Formula  Case  Method  Remark  Result
interstitial H in amorphous In-Sn-Zn oxide (In:Sn:Zn = 3:1:2)  mean over samples, Fermi level at the conduction band minimum, against ½H2  HSE06 (relaxed in HSE06)  a learned potential made the glass; the activation energy is too high, to judge by measurements on In-Ga-Zn oxides  E_form,min + E_mig (long-range), charge +1 -0.12 eV
gas-phase dissociative electron attachment e⁻ + LaCl3(PMe3) → LaCl2(PMe3)⁻ + Cl  -  B2GP-PLYP-D3(BJ)//ωB97X-D3(BJ)  not checked against measurements; a ground state's spin is unsure  0 K thermochemical threshold energy 5.02 eV